First-principles data

Calculations on Sn2O3H2 (R-3, No. 148) with GW (G₀W₀@PBEsol) yield a photon energy at which the absorption coefficient reaches 10 μm⁻¹ of 5.333 eV, a R(589 nm) of 9.027 %, a real part of the complex refractive index at 589 nm of 1.859, an imaginary part of the refractive index at 589 nm of 0.000, a real part of the complex refractive index at 193 nm of 2.275 and an imaginary part of the refractive index at 193 nm of 0.340. With DFT-HSE06, we obtain for BaO (P6_3mc, No. 186) a calculated band-gap energy of 3.6 eV. As measured, BaO (Fm-3m) has a band gap of 4.2 eV (single crystal). With DFT (LDA), we obtain for IrNi2Si4 (R-3m, No. 166) a ΔHf of -0.5 eV per atom. With EAM (force field), we obtain for Co4Pt5Cu (P4/mmm, No. 123) (+3% biaxial (001) strain at constant perpendicular cell length) an energy difference ΔE with respect to the unstrained lattice of 34.27 meV/atom and a half-trace of the in-plane stress tensor (compression negative) of 13.49 GPa. With DFT-r2SCAN, we obtain for Cs2Au2HfSe4 (C222, No. 21) a ΔHf of -1.1 eV per atom. Calculations on TaMnPd6 (P4/mmm, No. 123) (10 GPa) with DFT-r2SCAN yield a C13 of 192.2 GPa, a C33 of 324.3 GPa, a C44 of 132.8 GPa, a largest local magnetic moment (spin contribution) of 4.295 Bohr magnetons, a polycrystalline Poisson's ratio ν (Hill average) of 0.314 and a longitudinal wave velocity of the polycrystalline aggregate of 5.448 km s⁻¹. Calculations on MgMnSTe (P4/mmm) with vdW-DF-cx (remark: not the ground state) yield a magnetization M of 1.1 μ_B/atom. With DFT-r2SCAN, we obtain for Hf4Co (Ibam) a ΔHf of -0.1 eV per atom. Calculations on Y4As3Bi (Cmmm, No. 65) with optB86b-vdW yield an average DOS within approximately ±0.2 eV of the Fermi level of 0.122 states/eV per atom. With rVV10, we obtain for RhC4N2H4Br2 (Cmmm, No. 65) a ΔHf of -0.2 eV per atom. With PET-OMat-S (machine-learned potential), we obtain for Cu3Ag2Sn (Amm2, No. 38) (under uniaxial strain of +3.6% in the [100] direction, other dimensions fixed) an energy difference ΔE with respect to the unstrained lattice of 6.927 meV/atom and an axial stress under uniaxial loading (tensile positive) of 3.863 GPa. Calculations on Ca3Cu2Cd2P4 (P-3m1, No. 164) with PET-OMAD-S (machine-learned potential) yield a frequency of the lowest Γ-point optical mode (negative values denote imaginary frequencies) of 59.07 cm^-1. Calculations on Cs2UO2Br4 (C2/m, No. 12) with DFT-PBEsol yield a polycrystalline shear modulus in the Voigt-Reuss-Hill approximation of 4.63 GPa, an E_Hill of 12.39 GPa, a polycrystalline Poisson's ratio ν (Hill average) of 0.337, a longitudinal wave velocity of the polycrystalline aggregate of 1.956 km s⁻¹ and a polycrystalline transverse sound velocity of 0.971 km s⁻¹. With rVV10, we obtain for C5H9I4Hg2NO2 (P1, No. 1) (remark: doubtful) an orientationally averaged effective hole mass (harmonic average) of 1.226 m_0. Calculations on Ta2Se (C2/m, No. 12) with MACE-MPA-0 (machine-learned potential) yield a ΔHf of -0.4 eV per atom. With DFT-PBEsol, we obtain for UFe4B (P6/mmm, No. 191) (remark: doubtful) an average DOS within approximately ±0.4 eV of the Fermi level of 1.368 states/eV per atom, a spin polarization P close to the Fermi level of -24.91 % and a largest local magnetic moment (spin contribution) of 1.349 Bohr magnetons.